DFT results

- Ni2CuSi [I4/mmm]: GGA-PBEsol electronic DOS in a window of about ±0.2 eV centered on the Fermi energy 0.497 states/eV per atom, average Fermi velocity 5.253 10⁵ m/s, Hill shear modulus 67.90 GPa, Young's modulus (Voigt–Reuss–Hill average) 184.6 GPa, elastic tensor component C11 274.2 GPa, elastic tensor component C12 176.2 GPa
- Au4CaP2 [R-3m, #166]: rMS-RPBEl electronic DOS in a window of about ±0.2 eV centered on the Fermi energy 0.191 states/eV per atom
- HfVW2 [F-43m], on the lattice of NbVW2: r²SCAN electronic DOS in a window of about ±0.2 eV centered on the Fermi energy 1.122 states/eV per atom, average Fermi velocity 5.057 10⁵ m/s, polarization-averaged intraband plasma energy 7.595 eV, ρ0λ averaged over transport directions 5.035 10⁻¹⁶ Ω m²
- Al2Ge [P-3m1]: LDA electronic DOS in a window of about ±0.2 eV centered on the Fermi energy 0.348 states/eV per atom, average Fermi velocity 10.85 10⁵ m/s
- La2ScZn [P4mm, #99]: vdW-DF electronic DOS in a window of about ±0.2 eV centered on the Fermi energy 1.326 states/eV per atom, average Fermi velocity 2.550 10⁵ m/s
- BaGaInPd [R3m, #160]: N12 electronic DOS in a window of about ±0.2 eV centered on the Fermi energy 0.739 states/eV per atom, average Fermi velocity 4.199 10⁵ m/s
- AgAlY [P-62m, #189]: GGA-PBEsol electronic DOS in a window of about ±0.2 eV centered on the Fermi energy 0.613 states/eV per atom, Hill shear modulus 37.17 GPa, Young's modulus (Voigt–Reuss–Hill average) 97.56 GPa, elastic tensor component C11 127.7 GPa, elastic tensor component C12 56.58 GPa, elastic tensor component C13 74.92 GPa
- Mo2RuNi [Cmmm]: revTPSS electronic DOS in a window of about ±0.2 eV centered on the Fermi energy 0.721 states/eV per atom, average Fermi velocity 4.351 10⁵ m/s, E − E(P4/mmm) 53.37 meV per atom
- Br4CdNb [C2/m, #12], keeping the NbCdI4 lattice: rVV10 electronic DOS in a window of about ±0.2 eV centered on the Fermi energy 0.742 states/eV per atom
- BaPd2Zn [R-3m, #166]: WC electronic DOS in a window of about ±0.2 eV centered on the Fermi energy 0.392 states/eV per atom, average Fermi velocity 6.375 10⁵ m/s
- La2MgY [Pmmm, #47]: r²SCAN electronic DOS in a window of about ±0.2 eV centered on the Fermi energy 1.182 states/eV per atom, average Fermi velocity 2.545 10⁵ m/s, polarization-averaged intraband plasma energy 3.126 eV, ρ0λ averaged over transport directions 17.83 10⁻¹⁶ Ω m²
- AlPtSc [P-62m, #189], keeping the ScPtGa lattice: r²SCAN electronic DOS in a window of about ±0.2 eV centered on the Fermi energy 0.628 states/eV per atom